hexagonal GaN, Mg-Mn pair (Mg_Ga–Mn_Ga), charge +1, spin 1, about Cs symmetry, nucleus: Ga with 4 N at 1.92 to 2.03 Å, 3.2 Å from the atom with the most spin, mean of 2 alike by r2SCAN on HSE06 geometries (remark: the isotropic part lacks core polarization; in a test radical the isotropic part was over 25% off the all-electron value) -> A_iso(⁶⁹Ga) 27.2 MHz, dipolar hyperfine coupling T(⁶⁹Ga) (A∥ = A_iso + 2T) 2.14 MHz